Calculated properties

1. gadolinium sulfofluoride (P4/nmm): r²SCAN net magnetic moment 0.00 μB/atom
2. Cu₂ZnSiSe₃S (Cm), n-type conduction: HSE06 + spin-orbit coupling Seebeck coefficient at 900 K (doping 1e+18 per cm³) -439 μV/K, Seebeck coefficient at 900 K (doping 1e+19 per cm³) -252 μV/K, Seebeck coefficient at 900 K (doping 1e+20 per cm³) -137 μV/K
3. MgCd2Se2S (Cmc21): r2SCAN+rVV10 rms displacement at 298 K (Se, a) 0.118 Å, rms displacement at 298 K (Se, b) 0.124 Å, rms displacement at 298 K (Se, c) 0.130 Å, rms displacement at 298 K (S, a) 0.121 Å, rms displacement at 298 K (S, b) 0.117 Å, rms displacement at 298 K (S, c) 0.120 Å
4. CsTmS₂ (R3̄m), n-type conduction: HSE Seebeck coefficient at 900 K (doping 1e+18 per cm³) -649 μV/K, Seebeck coefficient at 900 K (doping 1e+19 per cm³) -451 μV/K, Seebeck coefficient at 900 K (doping 1e+20 per cm³) -257 μV/K, Seebeck coefficient at 900 K (doping 1e+21 per cm³) -96 μV/K
5. SrCa₄O₅ (C2/m), p-type conduction: HSE06 + spin-orbit coupling Seebeck coefficient at 900 K (doping 1e+18 per cm³) 810 μV/K, Seebeck coefficient at 900 K (doping 1e+19 per cm³) 611 μV/K, Seebeck coefficient at 900 K (doping 1e+20 per cm³) 414 μV/K, Seebeck coefficient at 900 K (doping 1e+21 per cm³) 224 μV/K
6. Mg₂Al₃CrS₈ (R3̄m): r²SCAN mean on site force constant (Mg) 121 N/m, mean on site force constant (Al) 137 N/m, mean on site force constant (Cr) 195 N/m, mean on site force constant (S) 150 N/m
7. BaSrTiS₄ (P2₁/m), p-type conduction: r2SCAN + spin-orbit coupling Seebeck coefficient at 600 K (doping 1e+18 per cm³) 707 μV/K, Seebeck coefficient at 600 K (doping 1e+19 per cm³) 509 μV/K, Seebeck coefficient at 600 K (doping 1e+20 per cm³) 310 μV/K, Seebeck coefficient at 600 K (doping 1e+21 per cm³) 117 μV/K
8. Ti₂Ni₂InSb (I4̄2d), n-type conduction: HSE06 + spin-orbit coupling highest power factor over relaxation time (300 K) 14 ×10¹⁰ W/(m K² s), highest power factor over relaxation time (600 K) 33 ×10¹⁰ W/(m K² s), highest power factor over relaxation time (900 K) 54 ×10¹⁰ W/(m K² s)
9. antiperovskite Sr₃GeO (Pnma): r2SCAN+rVV10 mean on site force constant (Sr) 82 N/m, mean on site force constant (Ge) 58 N/m, mean on site force constant (O) 91 N/m
10. cubic Cu₃B₇O₁₃Cl, 1s core orbital of boron: HSE binding energy from the valence band top 189.27 eV
11. InAlSb₂ (I4̄2d): r2SCAN+rVV10 and r2SCAN (remark: signs depend on the cell's orientation) piezoelectric strain coefficient (d14) -2.0 pC/N, piezoelectric strain coefficient (d36) -2.7 pC/N
12. Zr₂Ni₂GaSb (I4̄2d): r²SCAN static dielectric constant 25.3
13. YCoB2 (Pnma), at 300 K: r²SCAN frequency below which heat is carried in 100 nm grains (50%) 120 cm-1, frequency below which heat is carried in 100 nm grains (90%) 180 cm-1
14. BaSr₂MgSi₂O₈ (P3̄m1), temperature: 300 K: r²SCAN lattice thermal conductivity (a) 2.8 W/(m K), lattice thermal conductivity (b) 2.8 W/(m K), lattice thermal conductivity (c) 3.0 W/(m K)
15. LiNb3O8 (C2/c), at 300 K: r²SCAN lattice thermal conductivity within one 100 nm grain (a) 2.1 W/(m K), lattice thermal conductivity within one 100 nm grain (b) 1.8 W/(m K), lattice thermal conductivity within one 100 nm grain (c) 2.6 W/(m K)
16. Ruddlesden-Popper Sr₂ZrO₄: r²SCAN energy above hull 34 meV/atom, cohesive energy 6.33 eV/atom, density 5.07 g/cm³
17. FePtSbO6 (P-31c), at 300 K: r2SCAN+U lattice thermal conductivity (a) 15 W/(m K), lattice thermal conductivity (b) 15 W/(m K), lattice thermal conductivity (c) 10 W/(m K)
18. indium titanate (Pnma): r²SCAN electronic permittivity 4.98, ionic permittivity 17.9, refractive index 2.23, birefringence 0.127, reflectance below the gap 0.145, electronic polarisability 13.0 Å³ per formula unit
19. Cd4Al6O12Te (I-43m): r²SCAN highest polar longitudinal frequency 889 cm-1
20. YbClF (P4/nmm): r²SCAN formation energy -3.38 eV/atom
21. Au₂SnS₃ (Cmc2₁): r2SCAN+rVV10 volume 24.9 Å³/atom
22. Suzuki phase Na₆MnCl₈: r2SCAN+U highest phonon frequency 263 cm-1, highest longitudinal phonon frequency at gamma 263 cm-1, mean phonon frequency 151 cm-1, Debye temperature of the mean phonon frequency 290 K, widest phonon gap 0 cm-1, zero point energy 28.1 meV/atom
23. MnV₅O₁₂ (C2): r2SCAN+U and HSE06 (remark: signs depend on the cell's orientation) piezoelectric strain coefficient (d14) -0.4 pC/N, piezoelectric strain coefficient (d16) -3.9 pC/N, piezoelectric strain coefficient (d21) -0.5 pC/N, piezoelectric strain coefficient (d22) -3.7 pC/N, piezoelectric strain coefficient (d23) 1.2 pC/N, piezoelectric strain coefficient (d25) 1.9 pC/N
24. Dy₂O₂(CN₂) (P3̄m1): r²SCAN static dielectric constant 10.8